Computed values

Within r2SCAN, Mg3AsCl3 (space group Pm-3m) is found to have a volume of 20.9 Å³/atom. Within mBEEF, AlNiFeTa (space group F-43m, cubic) (at the lattice parameters of TaFeIrAl) is found to have a density of states within about 0.2 eV of the Fermi level of 0.240 states/eV per atom, a mean Fermi velocity of 3.340 10⁵ m/s, a spin polarisation near the Fermi level of 77.72 % and a largest spin moment on one atom of 1.513 μB.